According to r2SCAN, the complex formed by an Al-on-Ga substitution and a N interstitial (Al_Ga–Nᵢ) in gallium nitride (charge +2, C1 symmetry, local vibrational mode: the 7th highest of 8, in a phonon gap) has a normalized kinetic energy distribution (KED) weight in the mode for a neighboring N atom 1.86 Å away from the defect's Al of 0.03 and a tilt of the defect Al atom's oscillation direction away from the c-axis of 85 deg.